Simulation summary

Within optB88-vdW//rev-vdW-DF2, the reaction HCOOH* → HCOO* + H* on Ir(111) precovered with 1.9 hfac per nm² (1.61 nm² cell, hfac: hexafluoroacetylacetonate) (remark: the same calculation in rev-vdW-DF2 missed its lab check on clean surfaces' barriers; any barrier to entering the layer is left out) is found to have a transition-state energy referenced to the vapour-phase reactant of -0.38 eV.
Within RPBE//rev-vdW-DF2, H$_2$O* → OH* + H* on Ru(0001) with 1.3 2,3-dimethylbutadiene molecules per nm² preadsorbed (1.59 nm² cell, dmbd: 2,3-dimethylbutadiene) (remark: any barrier to entering the layer is left out) is found to have a transition-state energy referenced to the vapour-phase reactant of 0.60 eV.
Within optB88-vdW//rev-vdW-DF2, the reaction MoCp(CO)2(NO)* → MoCp(CO)2* + NO* on Mo(321) precovered with 10.8 H per nm² (in-plane cell area 1.67 nm²) (remark: the same calculation in rev-vdW-DF2 missed its lab check on clean surfaces' barriers; a lower path, on which other bonds change too, may exist) is found to have a transition-state energy referenced to the vapour-phase reactant of -3.51 eV.
Within optB88-vdW//rev-vdW-DF2, the surface reaction MoO$_2$Br$_2$_ad → MoO$_2$Br_ad + Br_ad on Si-terminated Mo$_3$Si(110) in the presence of 5.9 coadsorbed I per nm² (in-plane cell area 1.35 nm²) (remark: the same calculation in rev-vdW-DF2 missed its lab check on clean surfaces' barriers; the barrier may be far too high, as the path may not begin at the reactant's lowest pose; the layer rearranges into a higher form than its reference, and a lower one may exist; only an estimate, as no saddle converged) is found to have a transition-state energy referenced to the vapour-phase reactant of -0.28 eV and a change in apparent activation energy relative to the clean surface, both measured from the gas phase of 2.59 eV.
Within optB88-vdW//rev-vdW-DF2, the reaction Ti(N(CH3)2)3(Cp)* → Ti(N(CH3)2)2(Cp)* + N(CH3)2* on Si-terminated C54-TiSi2(111) precovered with 17.6 Ti per nm² (1.82 nm² cell) (remark: the same calculation in rev-vdW-DF2 missed its lab check on clean surfaces' barriers; the surface itself rearranges) is found to have a transition-state energy referenced to the vapour-phase reactant of -3.00 eV.
the reaction HCOOH* → HCO* + OH* on Rh(111) precovered with 1.9 (MeCp) per nm² (in-plane cell area 1.57 nm²) was studied in rev-vdW-DF2 (remark: this method missed its lab check on clean surfaces' barriers; any barrier to entering the layer is left out), where its transition-state energy referenced to the vapour-phase reactant equals -0.28 eV.
Within RPBE//rev-vdW-DF2, the reaction Ni(tmeda)Cl2* → Ni(tmeda)Cl* + Cl* on Ni/Si-terminated NiSi(111) precovered with 5.2 CH3 per nm² (1.54 nm² cell, tmeda: tetramethylethylenediamine) (remark: DFT didn't follow the whole path; may be bound too weakly, as this method favours another spin) is found to have a transition-state energy referenced to the vapour-phase reactant of 2.23 eV.
Within optB88-vdW//rev-vdW-DF2, the reaction Co(Me-amd)2* → Co(Me-amd)* + Me-amd* on Si-terminated CoSi2(111) precovered with 8.1 H per nm² (1.49 nm² cell, Me-amd: N,N'-dimethylacetamidinate) (remark: the same calculation in rev-vdW-DF2 missed its lab check on clean surfaces' barriers; the layer has a lower arrangement that the search missed; the saddle has no imaginary mode on a rigid slab) is found to have a transition-state energy referenced to the vapour-phase reactant of -3.93 eV.
the reaction Ti(N(CH3)2)2Cl2* → Ti(CH3NCH2)(N(CH3)2)Cl2* + H* on Al-terminated γ-TiAl(110) precovered with 7.3 Cl per nm² (in-plane cell area 1.37 nm²) was studied in rev-vdW-DF2 (remark: this method missed its lab check on clean surfaces' barriers; the layer has a lower arrangement that the search missed; the barrier may be too high, as the path starts above the reactants' lowest state; the surface itself rearranges; counts from the reactant's rearranged layer; the top may be too high, as its layer is in a higher form than the reactant's; the search may have missed a lower arrangement of the layer; may include a further rebuilding of the surface; the layer is metastable; the barrier may be too low, as DFT didn't follow the whole path; any barrier to entering the layer is left out), where its transition-state energy referenced to the vapour-phase reactant equals 0.06 eV.
Within optB88-vdW//rev-vdW-DF2, the elementary step RuCl2(CO)3* → RuCl2(CO)2* + CO* over the Al termination of RuAl(100) in the presence of preadsorbed hydrogen (13.0 atoms/nm²) (1.07 nm² surface supercell) (remark: the same calculation in rev-vdW-DF2 missed its lab check on clean surfaces' barriers; the barrier may be too high, as the path starts above the reactants' lowest state; the layer rearranges into a higher form than its reference, and a lower one may exist; any barrier to entering the layer is left out) is found to have a transition-state energy referenced to the vapour-phase reactant of -4.11 eV.